Simulation summary

SevenNet-0 (machine-learned potential) run on La2OsCuSi4 (No. 38) finished: atomic volume = 19.0 Å3/atom
BEEF-vdW run on In3BP3As (No. 38) finished: atomic volume = 23.4 Å3/atom
BLYP run on Sc5AsTe4 (No. 71) finished: atomic volume = 26.2 Å3/atom
r²SCAN run on Mg3Y4Co2 (No. 10), -1.5% [100] uniaxial strain finished: atomic volume = 23.8 Å3/atom